First-principles data

β-Si3N4(0001) with 6.0 NH2 and 6.0 NH per nm², loss peak (mostly the scissor of NH2 bonded to Si) in the infrared difference spectrum (after less before, reacting groups only, field normal to the surface, 20 cm-1 line width) of the step N-H* + B2H6 → N-B2H5* + H2, 1.5 nm² cell
functional: r²SCAN+rVV10
remark: not checked against measurements; the product may have lower forms
IR int. loss (normalized per cell, height-matched single line): 30 km/mol

gas-phase dissociation LaEt2(OH) → LaEt2 + OH
functional: B2GP-PLYP-D3(BJ)//ωB97X-D3(BJ)
remark: not checked against measurements
bond dissociation energy (BDE) at 0 K: 5.36 eV

monoclinic HfO2 [P21/c], vacancy of O next to a vacancy of O, on the O site with 4 Hf neighbours at a mean 2.20 Å and the O site with 3 Hf neighbours at a mean 2.08 Å, net spin 0 μB at charge +2 and 1 μB at charge +1, in a metastable form at charge +2
functional: r2SCAN meta-GGA
remark: the pair isn't bound at some charges; the host also self-traps holes; such barriers missed their lab check, and real ones can be far lower
classical activation energy for hole capture at charge +1, from the CC diagram: 1.38 eV
non-radiative hole-capture barrier by Marcus theory, starting from charge state +1: 1.32 eV

AlN(0001) with 75% F coverage relative to the top-layer Al sites, N atom (bonded to 2 H and C, and to Al of the surface; donating 2 H bonds to F) of intact adsorbed aniline, 1.00 nm⁻² coverage
functional: r²SCAN ΔSCF on r²SCAN+rVV10 geometries
remark: its lab check passed, but had no case like this; the slab has an unscreened polarization field; the slab's own field lowers the top's lines by roughly 0.55 eV against the substrate's; a bond of the surface opens
BE(N 1s) relative to E_vac of the surface prior to adsorption (single-line experimental calibration): 407.00 eV
N 1s BE shift from the substrate signal: 3.67 eV
N 1s XPS shift due to initial-state effects, measured from the substrate's own peak: 2.58 eV

polar orthorhombic (Pca21) HfO2 with La on 3.12% of the cation sites and H on 1.56% of the anion sites, cell and ions relaxed to zero stress, single Hf31LaO63H SQS cell, single-domain state, 1 along the long axis, 3 along P measured from the fluorite phase
functional: r2SCAN meta-GGA
remark: not checked against measurements
piezoelectric stress coefficient e33: -1.30 C/m²
piezoelectric stress coefficient e31: -1.87 C/m²
piezoelectric stress coefficient e32: -1.45 C/m²
piezoelectric stress coefficient e15: -0.31 C/m²
piezoelectric stress coefficient e24: 0.58 C/m²

α-cristobalite SiO2(101) with 4.9 F per nm², ligand transfer F* + AlH(CH3)2 → H* + AlF(CH3)2, which hands H to a top Si atom (originally bonded to 3 O and 1 F), 1.63 nm² cell
functional: ωB97M-V//r²SCAN+rVV10
remark: r2SCAN+rVV10 missed its lab check on barriers; a higher saddle may lie on the way
barrier height measured from the adsorbed state: 0.23 eV
energy of the transition state relative to the isolated reactants: -0.30 eV
reverse barrier from the adsorbed products: 0.81 eV
effective activation energy Ea,eff (largest uphill climb from any state to a later one, desorption included): 0.60 eV

3C-SiC [F-43m], Co on Si's site, net spin 0 μB at charge +1 and 1 μB at charge 0
functional: DD-r²SCAN
ΔQ (+1/0): 0.83 amu^½ Å
largest shift in atomic position between the relaxed +1 and 0 charge states: 0.11 Å

clean Ru(0001), band of the scissor of CH2 bonded to N and Ru (mixed with the umbrella of CH3 bonded to N; one mode per cell) at the reacting site after the step NMe2* → MeN=CH2* + H* (earlier: NMe2 is adsorbed alone), cell covering 1.0 square nanometres
functional: DFT (PBEsol)
remark: such values missed their lab check in r2SCAN+rVV10; the product may have lower forms
harmonic frequency: 1375 cm⁻¹

rupture of the silicon–oxygen bond of the low-k organosilicate model compound Si(CH3)2(OH)-OSiH3 by the combined action of HF and H3O⁺ in an aqueous medium, 3 additional explicit water molecules, 1 M preassociated etchant, direct pathway without adduct formation
functional: r²SCAN-D4/SMD//B3LYP-D4
remark: this method missed its lab check
Gibbs free energy of the transition state (Si–F formation, Si–O cleavage, 2 H transfers) relative to the separated reactants at 25 °C: 85.6 kJ/mol

α-aluminum oxide [R-3c, #167], Sc substitutional on Al, charge +1, spin 1/2, about C1 symmetry, nucleus: Al with 6 O at 1.82 to 1.99 Å, 1.86 Å from the atom with the most spin
functional: HSE06 hybrid DFT
remark: the isotropic part lacks core polarization
²⁷Al principal hyperfine constant Aii (smallest in magnitude): -23.2 MHz
intermediate-magnitude principal value of the ²⁷Al hyperfine tensor: -25.5 MHz
²⁷Al principal hyperfine constant Aii (largest in magnitude): -25.7 MHz

GaAl3P4 [P-43m], Li on Al's site, an ordered alloy
functional: HSE06 hybrid DFT
remark: not converged with the cell's size
(4+/0) thermodynamic transition level above the valence band edge: 0.30 eV
(4+/0) thermodynamic transition level below the conduction band edge: 2.00 eV
(0/-) thermodynamic transition level above the valence band edge: 0.37 eV
(0/-) thermodynamic transition level below the conduction band edge: 1.93 eV

CHC(O)O(ads) → CC(O)O(ads) + H(ads) on the Rh(100) surface
functional: RPBE//rev-vdW-DF2
remark: not checked against measurements
reaction energy for separately adsorbed reactants and products: -0.01 eV

clean Cu(111), Ga atom (bonded to 3 Cu of the surface) of reacted GaI3 (split into GaI (on Cu) and 2 × I (on Cu)), 1.14 nm⁻² coverage
functional: PBEsol ΔSCF on r²SCAN+rVV10 geometries
remark: not checked against measurements; other products may be lower
work-function-corrected Ga 2p3/2 binding energy shift vs. Ga with 3 bonded I neighbours in GaI3 vapour (Φ of the adsorbate-free surface added): -3.43 eV

wurtzite ZnO [P63mc], Ce on Zn's site, charge +2, no free-carrier scattering, 1e20 defects/cm³
functional: PBEsol (partly with r²SCAN force constants) + T-matrix and Boltzmann transport
remark: the same calculation in r2SCAN missed its lab check on dopants that give free carriers; the defect's scattering is probably a little low
mean phonon-defect scattering rate τ⁻¹ at a frequency of 1.5 THz: 120 ns⁻¹
mean phonon-defect scattering rate τ⁻¹ at a frequency of 2 THz: 110 ns⁻¹
mean phonon-defect scattering rate τ⁻¹ at a frequency of 3 THz: 74 ns⁻¹
mean phonon-defect scattering rate τ⁻¹ at a frequency of 4 THz: 53 ns⁻¹

titanium- and carbon-doped cubic rocksalt Al0.75Sc0.25N (8.33% of cation sites and 8.33% of anion sites, respectively), relaxed lattice parameters and positions (zero stress), one Al32Sc12Ti4C4N44 SQS, no configurational averaging
functional: HSE06 on r²SCAN+rVV10 geometries
remark: not checked against measurements
valence-band-edge shift from the wurtzite phase, referenced to the anions: 0.67 eV
conduction band minimum relative to that of the wurtzite phase, anion-aligned: -1.06 eV

Si(001)-2×1 surface without adsorbates, band of the antisymmetric Ge-H stretch of GeH2 bonded to Ge (one mode per cell) at the reacting site after the step Ge2H6(g) → Ge2H5* + H* (at neighbouring atoms of two dimers in one row (bare Si and bare Ge)), cell covering 2.4 square nanometres
functional: rev-vdW-DF2
remark: not checked against measurements; the product may have lower forms
infrared intensity I⊥ (per cell, field perpendicular to the surface plane): 0.3 km/mol